[r2SCAN] 4H-carborundum (P6_3mc), S on the C site paired with a Si-on-C antisite, 4H, Q = 0, C–Si bonds of 1.88–1.90 Å (4 bonds) at one C site and 1.89 Å (4 bonds) at the other (remark: such values missed their lab check; the frozen core may make Si's shifts 10 to 20% too large): initial-state Si 2p core-level binding energy shift relative to the pristine crystal for an atom 3.6 Å from the defect center (higher value of 2 inequivalent site types at that distance) = -0.35 eV
[r2SCAN] diamond cubic Si (Fd-3m), Pt on Si's site next to Zn on Si's site, charge 0 (remark: such values missed their lab check; one k-point can split like atoms by about 0.3 eV; the frozen core may make Si's shifts 10 to 20% too large): initial-state Si 2p core-level binding energy shift relative to the pristine crystal for an atom 2.8 Å from the defect center = -0.30 eV, Si 2p binding-energy shift from the defect-free crystal in the initial-state approximation (average of 2 atoms 2.9 Å from the defect center) = -0.30 eV, Si 2p binding-energy shift from the defect-free crystal in the initial-state approximation (average of 3 atoms 3.1 Å from the defect center) = 0.33 eV, Si 2p binding-energy shift from the defect-free crystal in the initial-state approximation (average of 2 atoms 4.0 Å from the defect center) = -0.12 eV, Si 2p binding-energy shift from the defect-free crystal in the initial-state approximation (average of 5 atoms 4.1 Å from the defect center) = 0.00 eV, Si 2p binding-energy shift from the defect-free crystal in the initial-state approximation (average of 3 atoms 4.6 Å from the defect center) = -0.01 eV